Computed values

* non-crystalline In–Ga–Zn oxide with [In]:[Ga]:[Zn] = 3:2:1, O atom (of a hydroxyl; neighbours Ga at 1.87 Å (which has 4 O), In at 2.18 Å (6 O); H at 1.028 Å; 1.03 Å from the defect) at interstitial H (charge +1; as a hydroxyl; nearest metals Ga at 2.3 Å, Zn at 2.5 Å, Ga at 2.7 Å, In at 2.7 Å and Ga at 3.0 Å): HSE06 ΔSCF on r²SCAN geometries (remark: a learned potential made the glass; without the cell's charged background, about 0.2 eV higher per unit of positive charge) ΔEB(O 1s) with respect to the pristine-film O average 1.15 eV
* amorphous SiO2 surface with 4.1 OH groups per nm², band of the bend of OH bonded to Si (mixed with the motion of the slab's own bonds; the 2nd highest in wavenumber of 3 such; one mode per cell) at the reacting site after the step O-H* + O-MoCl4* → (O)2MoCl3* + HCl (earlier: MoCl5 binds at O-H and loses Cl as HCl), A_cell = 1.5 nm²: DFT (PBEsol) (remark: such values missed their lab check in r2SCAN+rVV10; one small patch, and a learned potential made the glass; another conformer than in r2SCAN+rVV10; the product may have lower forms) harm. freq. 828 cm-1
* gas-phase reaction Os(CO)4 → Os(CO)3 + CO: a collision-limit estimate on ωB97M-V//PBE0-D3(BJ) (remark: not checked against measurements) log10 of the upper limit to the high-pressure-limit rate constant (s⁻¹) at 200 °C -3.2, log10 of the upper limit to the high-pressure-limit rate constant (s⁻¹) at 300 °C 0.6, log10 of the upper limit to the high-pressure-limit rate constant (s⁻¹) at 400 °C 3.2
* gas-phase conversion of SiHCl2NH2 to SiCl2(NH2)2 via protonolysis by NH3 with release of H2: transition-state theory with Eckart tunneling on ωB97M-V//ωB97X-D3(BJ) (remark: this method missed its lab check on rates) log10 of the high-pressure-limit rate constant (cm³ molecule⁻¹ s⁻¹) at 100 °C -31.8, log10 of the high-pressure-limit rate constant (cm³ molecule⁻¹ s⁻¹) at 200 °C -28.3, log10 of the high-pressure-limit rate constant (cm³ molecule⁻¹ s⁻¹) at 300 °C -25.9, log10 of the high-pressure-limit rate constant (cm³ molecule⁻¹ s⁻¹) at 400 °C -24.1
* orthorhombic ordered Mg0.5Zn0.5O [Pmc2_1], point defect C_O, chemically ordered alloy, host site 2a with 2 Mg/2 Zn coordination, d_avg = 1.98 Å: DFT (r2SCAN) Q_Bader(C), q = +6 2.32 e, Q_Bader(C), q = +4 1.24 e, Q_Bader(C), q = +3 1.24 e, Q_Bader(C), q = +2 1.17 e, Q_Bader(C), q = 0 -1.28 e, Q_Bader(C), q = -1 -1.70 e
* 4H-silicon carbide, point defect Mo_Si, 4H polytype, charge +1, spin 1/2, on the quasi-cubic site of Si, about Cs symmetry, nucleus: Si with 4 C at 1.88 to 1.90 Å, 3.18 Å from the atom with the most spin, mean of 6 alike: r²SCAN on HSE06 geometries (remark: the isotropic part lacks core polarization) A_iso(²⁹Si) -41.6 MHz, ²⁹Si anisotropic hyperfine parameter b (with A∥ = a + 2b) -2.78 MHz
* amorphous In-Ga oxide (In:Ga = 3:1), In atom (bonded to 5 O at 2.09 to 2.28 Å), defect-free, quenched sample 7: r²SCAN with semicore states (remark: such values missed their lab check, which had only other elements; a learned potential made the glass) C_Q(¹¹⁵In) -218 MHz
* polar orthorhombic (Pca21) ZrO2 with Sc on 12.5% of the cation sites and Mo on 6.25% of the cation sites, stress-free, one quasi-random Zr26Sc4Mo2O64 cell, single domain, axis 1 the long one and 3 along the polarization as counted from fluorite: hybrid DFT (HSE06) (remark: not checked against measurements) elastic modulus C11 235 GPa, elastic modulus C22 347 GPa, elastic modulus C33 351 GPa, elastic modulus C23 104 GPa, elastic modulus C13 50 GPa, elastic modulus C12 86 GPa
* the aqueous oxidation of the Si-C bond of SiF3-CH2SiH3 (a cluster model of SiC or SiCO) by peracetic acid, 3 further explicit waters, etchant at 1 mol/L, multistep oxidation: ωB97M-V/SMD//B3LYP-D4 (remark: this method missed its lab check; probably too high, as this functional overestimates saddles with a long O-O bond) Gibbs energy of the second transition state relative to the separated reactants (C-O forms, Si-C breaks and O-O breaks, 25 °C) 127.6 kJ/mol
* cubic cobalt aluminide [Pm-3m], (100) biaxial tension, equal in-plane strains, zero out-of-plane normal stress: DFT (r2SCAN) (remark: run without spin, though a magnetic state lies lower at the highest stress; past the first instability in r2SCAN) in-plane normal stress σ_[010] at σ_max (+ for tension) 35.8 GPa, in-plane normal stress component orthogonal to [010] at the stress maximum (positive if tensile) 35.8 GPa, min. Co-Co distance at max. stress (neighbors defined at zero strain) 2.59 Å, longest Co–Co bond length at peak stress (bonds as defined in the unstrained crystal) 3.38 Å, min. Al-Al distance at max. stress (neighbors defined at zero strain) 2.59 Å, longest Al–Al bond length at peak stress (bonds as defined in the unstrained crystal) 3.38 Å
* amorphous In-Ga-Zn oxide (In:Ga:Zn = 4:1:1), O atom (bonded to 2 In and 2 Ga; 3.50 Å from the defect) at interstitial H (charge -1; as a hydroxyl; nearest metals In at 2.5 Å, In at 2.5 Å, Zn at 2.5 Å, In at 2.8 Å and In at 3.0 Å): LAK on r²SCAN geometries (remark: such values missed their lab check; a learned potential made the glass; metals trap two of the electrons, and in HSE06 such forms are almost never as stable as charge +1; includes a lasting rearrangement of the glass) nuclear quadrupole coupling constant C_Q of ¹⁷O -2.98 MHz
* Si dangling bond (backed by three C) with added S near the interface of nitrided SiO2 on the polar faces of 4H-SiC, interface 1, nitrided SiO2 against the Si face ((0001)) of 4H-SiC, 0.7 Å into the 4H-SiC: hybrid DFT (HSE06) (remark: one site in one model; its depth differs with its charge; this method missed its lab check) isotropic hyperfine coupling constant A_iso of the 33S nucleus with the most spin density, charge state 0 10.9 MHz
* HfO2:Ca,Nb (3.12 and 6.25 cat%, respectively) in the monoclinic P21/c phase, relaxed lattice parameters and positions (zero stress), one Hf29Nb2CaO64 SQS, no configurational averaging: DFT (r2SCAN) (remark: not checked against measurements) relative energy (polar Pca2_1 phase = 0) -57.4 meV per formula unit
* freestanding ZrO2 membrane with (001) faces and 6 cation layers, derived from the polar oIII polymorph (Pca2_1), polar axis along c, 1×2 cell of 53 Å² with 2 Sc on Zr sites in the middle layers, 1 O vacancy, and 2 each of OH⁻ added on the positive face and H⁺ on the negative face: PBEsol on r²SCAN+rVV10 geometries (remark: not checked against measurements; the doped film is only metastable; includes a lasting rearrangement of the host; includes a rearrangement of a face) E_sol(Sc), bixbyite Sc2O3 consumed, monoclinic ZrO2 released 0.128 eV per Sc
* monoclinic hafnium oxide [P2_1/c], nearest-neighbor C_O–La_Hf pair, charge state -2, total spin 1/2, O site with CN = 4 (avg. O–Hf 2.20 Å), point group ≈ C1: hybrid DFT (HSE06) total net spin on carbon atoms 0.71 electrons, total net spin on hafnium atoms 0.06 electrons, total net spin on lanthanum atoms 0.09 electrons, total net spin on oxygen atoms 0.15 electrons
* single Si vacancy in the near-interface region of Al2O3 on (001)-oriented Si, 3.0 Å into the Si from interface 2, the lower (001) face of Si against Al2O3, at a site bonded to 4 Si: hybrid DFT (HSE06) (remark: one site in one model; one charge is only metastable; includes a wider rearrangement of the stack; not converged with the cell's size; this method missed its lab check) (-2/-3) charge transition level above the Si VBM 1.34 eV, energy from the -2/-3 defect level up to the conduction band minimum of silicon -0.21 eV, Fermi level above the amorphous Al2O3 VBM at which charge states -2 and -3 have equal formation energy 4.75 eV, energy from the -2/-3 transition level up to the amorphous Al2O3 CBM 0.68 eV